Simulation summary

Compound  Case  Functional  Remark  Proportion of the band due to the named motion [%]
Ir(111) with fcc-site O at one-quarter-monolayer coverage in a (2×2) arrangement  band of the bend of OH bonded to two Ir (mixed with the skeletal bend at CH bonded to two C and Ru; the lower in wavenumber of 2 such; one mode per cell) at the reacting site after the step Ru(EtCp)2 → C14H17Ru* + H* (Ru(EtCp)2 dissociates at a C-H bond of an ethyl's CH3), A_cell = 1.0 nm²  r2SCAN+rVV10  the product may have lower forms  66
α-cristobalite SiO2(101) slab bearing 4.9 single silanols (≡Si-OH) per square nanometer of surface  band of the rock of NH2 bonded to Hf (mixed with the Hf-N stretch of NH2 bonded to Hf; 2 modes per cell) at the reacting site after the step O-HfBr3* + NH3 → O-HfBr2(NH2)* + HBr (earlier: HfBr4 binds at O-H and loses Br as HBr), A_cell = 1.6 nm²  r2SCAN+rVV10  the product may have lower forms; less sure, as it couples to atoms that were held  38
bare Ru(0001) surface  band of the rock of CH2 bonded to C and Zn (one mode per cell) at the reacting site before the step ZnEt* → Zn* + Et* (earlier: ZnEt2 dissociates at its bond to Et), A_cell = 1.0 nm²  r2SCAN+rVV10  -  74
amorphous InGaZnO4 with 6.9 OH per nm²  band of the bend of OH bonded to two Zn (mixed with the bend of OH bonded to Ga; the higher in wavenumber of 2 such; one mode per cell) at the reacting site before the step O-SiH3* + H2O → O-SiH2(OH)* + H2 (earlier: SiH3(NiPr2) binds at O-H and loses NiPr2 as HNiPr2), 1.2 nm² cell  r2SCAN+rVV10  one small patch, and a learned potential made the glass  59
hydroxylated monoclinic HfO2(-111) with terminal and bridging OH densities of 2.3 and 2.3 nm⁻² respectively  band of the Hf-O stretch of O bonded to Hf and Si (mixed with the bend of SiH bonded to Hf and two O; the lower in wavenumber of 2 such; one mode per cell) at the reacting site after the step O-H* + SiH3(NSi2H6) → O-SiH3* + disilazane, A_cell = 1.3 nm²  r2SCAN+rVV10  the product may have lower forms; less sure, as it couples to atoms that were held  34
otherwise H-saturated Ge(110) surface  band of the antisymmetric stretch of H bonded to B and Ge (one mode per cell) at the reacting site after the step B2H6(g) → BH3* + BH3(g) (at two bonded surface atoms (bare Ge and bare Ge)), A_cell = 1.4 nm²  r2SCAN+rVV10  the product may have lower forms  75
hydroxylated (0001) face of La2O3 in the hexagonal phase with an areal density of 10.0 OH per nm²  band of the symmetric La-O stretch of OH bonded to Hf and two La (mixed with the skeletal bend at Hf bonded to three Cl and three O; one mode per cell) at the reacting site after the step O-H* + HfCl4 → O-HfCl3* + HCl, A_cell = 1.2 nm²  r2SCAN+rVV10  one of several forms of this termination; the product may have lower forms; less sure, as it couples to atoms that were held  26
Si0.25Ge0.75(001) slab with 2×1 reconstruction and H passivation of the remaining surface sites  band of the antisymmetric stretch of H bonded to B and Si (mixed with the symmetric stretch of H bonded to B and Si; one mode per cell) at the reacting site after the step B2H6(g) → BH3* + BH3(g) (at the two atoms of one dimer (bare Si and bare Si)), A_cell = 2.5 nm²  r2SCAN+rVV10  the product may have lower forms  56
amorphous Al2O3 with 7.2 OH per nm²  band of the bend of OH bonded to Al (mixed with the Al-O stretch of OH bonded to Al; motion of the slab's own bonds; the higher in wavenumber of 2 such; one mode per cell) at the reacting site before the step O-H* + HfCl4 → O-HfCl3* + HCl, 1.1 nm² cell  r2SCAN+rVV10  one small patch, and a learned potential made the glass; other bonds also changed, which the equation doesn't show  37
clean Si(001)-2×1  band of the bend of SiH bonded to C and two Si (mixed with the C-Si stretch of SiH2 bonded to C and Si; skeletal bend at C bonded to four Si; the 2nd highest in wavenumber of 3 such; one mode per cell) at the reacting site after the step Si2H6(g) → Si2H5* + H* (at the two atoms of one dimer (bare Si and bare C)), 2.4 nm² cell  r2SCAN+rVV10  the product may have lower forms  36
bare Rh(111) surface  band of the bend of CH bonded to two C and Co (mixed with the C-C stretch of CH bonded to two C and Co; the 4th highest in wavenumber of 6 such; 2 modes per cell) at the reacting site after the step CoCp(CO)2 → Co(C5H5)(CO)* + CO*, A_cell = 1.0 nm²  r2SCAN+rVV10  the product may have lower forms  53
AlN(0001), with NH2 on three in four of the top Al atoms and NH3 on the rest  band of the Al-N stretch of NH2 bonded to Al (mixed with the motion of the slab's own bonds; wag of NH2 bonded to Al; the lower in wavenumber of 2 such; 11 modes per cell), 1.0 nm² cell  r2SCAN+rVV10  the slab has an unscreened polarization field  60